DFT results

Compound, Symmetry, Functional, Remark, top zone-centre optical mode [cm^-1]
orthorhombic Hg1 Te3 Zn2, "Imm2, orthorhombic", MACE-MPA-0 (machine-learned potential), without LO-TO splitting, 163
tetragonal Ba1 Cu1 Mg1, "P4/nmm, tetragonal", PET-OMat-S (machine-learned potential), without LO-TO splitting, 251
MnFe2PdNi2, P4/mmm, PBEsol, without LO-TO splitting, 280
rhombohedral In1 Sc1 Te2, "R-3m, rhombohedral", PBEsol, without LO-TO splitting, 242